DFT results

| crystal | symmetry | system | method | result | lab value |
|---|---|---|---|---|---|
| hexagonal Zr₃₆RhGe₁₇N₁₈ | No. 187 | - | r2SCAN | ρ_calc 7.09 g cm⁻³; energy relative to competing phases 160 meV per atom; energy of cohesion 6.30 eV per atom; total density of states (TDOS) at E_F 0.43 per eV per atom | - |
| cubic Ac₂InTe | No. 225 | - | r2SCAN+rVV10 | ρ_calc 8.41 g cm⁻³; energy relative to competing phases 311 meV per atom; energy of cohesion 4.10 eV per atom; total density of states (TDOS) at E_F 1.16 per eV per atom | - |
| orthorhombic Sc₂ZnN | No. 63 | - | r2SCAN | ρ_calc 4.67 g cm⁻³; energy relative to competing phases 56 meV per atom; energy of cohesion 4.81 eV per atom; total density of states (TDOS) at E_F 0.44 per eV per atom | - |
| orthorhombic Ca₃Hg | No. 62 | - | r2SCAN | ρ_calc 3.79 g cm⁻³; energy relative to competing phases -11 meV per atom; energy of cohesion 2.03 eV per atom; total density of states (TDOS) at E_F 0.48 per eV per atom | - |
| orthorhombic LaNiSn | No. 62 | - | PBEsol | ρ_calc 8.14 g cm⁻³; energy relative to competing phases -18 meV per atom; total density of states (TDOS) at E_F 0.67 per eV per atom | - |
| orthorhombic Rb₂LiVO₄ | No. 36 | - | r2SCAN | ρ_calc 3.61 g cm⁻³; energy relative to competing phases -21 meV per atom; energy of cohesion 4.83 eV per atom | - |
| cubic Nd₇Se₈ | No. 225 | - | r2SCAN+rVV10 | ρ_calc 6.55 g cm⁻³; energy relative to competing phases 0 meV per atom; total density of states (TDOS) at E_F 0.36 per eV per atom | - |
| tetragonal BaAgSeF | No. 129 | - | r2SCAN+rVV10 | ρ_calc 6.48 g cm⁻³; energy relative to competing phases -64 meV per atom; energy of cohesion 4.55 eV per atom | - |
| rhombohedral CdNi₂TeO₆ | No. 146 | - | r2SCAN | ρ_calc 6.70 g cm⁻³; energy relative to competing phases 7 meV per atom; energy of cohesion 4.18 eV per atom | - |
| tetragonal ZnBe₃Te₄ | No. 121 | - | r2SCAN | ρ_calc 5.20 g cm⁻³; energy relative to competing phases 10 meV per atom; energy of cohesion 3.22 eV per atom | - |
| monoclinic AgPt₂Se₄ | No. 10 | - | r2SCAN+rVV10 | ρ_calc 8.79 g cm⁻³; energy relative to competing phases 32 meV per atom; energy of cohesion 4.09 eV per atom | - |
| monoclinic Hf₂Ni₇ | No. 12 | - | r2SCAN | ρ_calc 11.40 g cm⁻³; energy relative to competing phases 16 meV per atom; energy of cohesion 5.46 eV per atom; total density of states (TDOS) at E_F 0.79 per eV per atom | - |
| UWO5 | P2221 | - | r2SCAN | ρ_calc 8.41 g cm⁻³; energy relative to competing phases 4 meV per atom; energy of cohesion 6.85 eV per atom | - |
| monoclinic Ba₂₄Sr₁₁InO₃₆ | No. 6 | - | r2SCAN | ρ_calc 5.73 g cm⁻³; energy relative to competing phases 40 meV per atom; energy of cohesion 5.16 eV per atom | - |
| monoclinic Sc₈OsCu₂ | No. 12 | - | r2SCAN | ρ_calc 5.04 g cm⁻³; energy relative to competing phases -14 meV per atom; energy of cohesion 4.62 eV per atom; total density of states (TDOS) at E_F 0.35 per eV per atom | - |
| CoPdP | P4/nmm | - | r2SCAN | ρ_calc 8.76 g cm⁻³; energy relative to competing phases -60 meV per atom; energy of cohesion 4.61 eV per atom; total density of states (TDOS) at E_F 0.23 per eV per atom | - |
| rhombohedral Sc₂AuZn₁₆ | No. 160 | - | r2SCAN | ρ_calc 7.74 g cm⁻³; energy relative to competing phases 2 meV per atom; energy of cohesion 2.08 eV per atom; total density of states (TDOS) at E_F 0.28 per eV per atom | - |
| RbMo3Te3 | P63/m | - | r2SCAN+rVV10 | ρ_calc 6.50 g cm⁻³; energy relative to competing phases -75 meV per atom; energy of cohesion 4.35 eV per atom | - |
| hexagonal Hf₂CoAl₃ | No. 194 | - | r2SCAN | ρ_calc 8.53 g cm⁻³; energy relative to competing phases 0 meV per atom; energy of cohesion 5.23 eV per atom; total density of states (TDOS) at E_F 0.50 per eV per atom | - |
| hexagonal Sc₁₀Ge₃Sb₃ | No. 189 | - | r2SCAN | ρ_calc 4.99 g cm⁻³; energy relative to competing phases 30 meV per atom; energy of cohesion 4.64 eV per atom; total density of states (TDOS) at E_F 0.71 per eV per atom | - |
| triclinic Zn₁₅Hf₁₆RuO₄₈ | No. 1 | - | r2SCAN | ρ_calc 8.34 g cm⁻³; energy relative to competing phases 83 meV per atom; energy of cohesion 6.17 eV per atom | - |
| tetragonal SrRh₂Sb₂ | No. 129 | - | r2SCAN+rVV10 | ρ_calc 8.17 g cm⁻³; energy relative to competing phases -16 meV per atom; energy of cohesion 4.62 eV per atom; total density of states (TDOS) at E_F 0.49 per eV per atom | - |
| tetragonal ScV₂Ga₄ | No. 139 | - | r2SCAN | ρ_calc 6.45 g cm⁻³; energy relative to competing phases -66 meV per atom; energy of cohesion 4.04 eV per atom; total density of states (TDOS) at E_F 0.42 per eV per atom | - |
| cubic LaMg₃ | No. 225 | - | r2SCAN | ρ_calc 3.35 g cm⁻³; energy relative to competing phases -23 meV per atom; energy of cohesion 2.42 eV per atom; total density of states (TDOS) at E_F 0.47 per eV per atom | - |
| trigonal tellurium | No. 152 | - | r2SCAN | ρ_calc 5.82 g cm⁻³; energy relative to competing phases 0 meV per atom; energy of cohesion 2.27 eV per atom | density 6.24 g/cm³ (hexagonal-rhombohedral, metallic), cohesive energy 193 kJ/mol (atomisation enthalpy at 298 K) |
| cubic MgCd₃Te₄ | No. 215 | - | r2SCAN+rVV10 | ρ_calc 5.28 g cm⁻³; energy relative to competing phases 2 meV per atom; energy of cohesion 2.62 eV per atom | - |
| hexagonal ScTi | No. 187 | non-spin-polarized | r2SCAN+rVV10 | ρ_calc 3.78 g cm⁻³; energy of cohesion 4.43 eV per atom; total density of states (TDOS) at E_F 1.383 per eV per atom | - |
| NbIn31Sn16S16 | P2 | - | r2SCAN+rVV10 | ρ_calc 5.18 g cm⁻³; energy relative to competing phases 123 meV per atom; energy of cohesion 3.29 eV per atom; total density of states (TDOS) at E_F 0.01 per eV per atom | - |
| CaInI3 | Cmcm | - | r2SCAN+rVV10 | ρ_calc 4.59 g cm⁻³; energy relative to competing phases 15 meV per atom; energy of cohesion 3.15 eV per atom | - |
| TiS3 | P21/m | - | r2SCAN+rVV10 | ρ_calc 3.22 g cm⁻³; energy relative to competing phases -25 meV per atom; energy of cohesion 4.70 eV per atom | density 3.22 g/cm³ (pycnometry) |
| triclinic Mg₇FeV₈O₁₆ | No. 2 | - | HSE06 | ρ_calc 4.79 g cm⁻³; energy relative to competing phases 36 meV per atom | - |
| orthorhombic Sr₂Ge₂Bi | No. 65 | - | r2SCAN | ρ_calc 6.07 g cm⁻³; energy relative to competing phases 51 meV per atom; energy of cohesion 3.43 eV per atom; total density of states (TDOS) at E_F 0.40 per eV per atom | - |